DFT results

DFT-HSE06 gives substitutional O on the C site (OC) in 4H-SiC (ground-state structure at each charge state q) (remark: not checked against measurements) an E_f(strained) − E_f(unstrained) for q = +2 at E_F = E_VBM, hydrostatic ΔV/V_0 = -1.5% of -33 meV, an E_f(strained) − E_f(unstrained) for q = +2 at E_F = E_VBM, hydrostatic ΔV/V_0 = +1.5% of 31 meV, a ΔE_form (-2% biaxial strain, (001) plane, q = +2, E_F at VBM) of 72 meV, a ΔE_form (+2% biaxial strain, (001) plane, q = +2, E_F at VBM) of 212 meV, a formation enthalpy change of the defect in charge state +2 with uniaxial loading along [100] to -1% strain, preferred orientation, Fermi energy at the valence-band edge of 120 meV and a formation enthalpy change of the defect in charge state +2 with uniaxial loading along [100] to +1% strain, preferred orientation, Fermi energy at the valence-band edge of 80 meV.
DFT-HSE06 gives H in an interstitial position neighboring a native O interstitial (Hᵢ–Oᵢ) in beta-Ga₂O₃ [#12] (ground-state structure at each charge state q) (remark: the pair may not be bound; the supercell may bias an open shell's anisotropy; not checked against measurements) an E_f(strained) − E_f(unstrained) for q = +2 at E_F = E_VBM, hydrostatic ΔV/V_0 = -1.5% of 210 meV, an E_f(strained) − E_f(unstrained) for q = +2 at E_F = E_VBM, hydrostatic ΔV/V_0 = +1.5% of -208 meV, a ΔE_form (-2% biaxial strain, (001) plane, q = +2, E_F at VBM) of 405 meV, a ΔE_form (+2% biaxial strain, (001) plane, q = +2, E_F at VBM) of -146 meV, a ΔE^f (q = +2, E_F = E_v, σ ∥ [100], ε = -1%) of 34 meV and a ΔE^f (q = +2, E_F = E_v, σ ∥ [100], ε = +1%) of -28 meV.